Computed values

At the r2SCAN meta-GGA level, Y3ScO6 [Ia-3] (absolute temperature 300 K) shows a median free path (heat carriers) of 70 nm, a median speed (heat carriers) of 3.5 km/s and a median lifetime (heat carriers) of 19 ps.
At the r2SCAN+U level, V3Si2O8 [Pc] (absolute temperature 600 K) shows a median free path (heat carriers) of 36 nm, a median speed (heat carriers) of 4.5 km/s and a median lifetime (heat carriers) of 7.3 ps.
According to r2SCAN meta-GGA, BaAuO2 [C2/m] (at 300 K) has a median free path (heat carriers) of 13 nm, a median speed (heat carriers) of 1.7 km/s and a median lifetime (heat carriers) of 8.5 ps.
At the r2SCAN+U level, NiAs2O6 [P-31m] (absolute temperature 600 K) shows a median free path (heat carriers) of 22 nm, a median speed (heat carriers) of 4.0 km/s and a median lifetime (heat carriers) of 5.2 ps.